Ba2LaPt3Sn3 [R32] by r2SCAN (remark: doubtful: the cell and its end members may not have kept one structure) -> mixing enthalpy with respect to P-6m2 BaPtSn and P-6m2 LaPtSn 37.30 meV per atom